| Compound | System | Theory | Cr–H interatomic distance [Å] |
|---|---|---|---|
| gaseous CrH⁺ | quintet, cation of: chromium monohydride | ωB97X-D3(BJ) | 1.596 |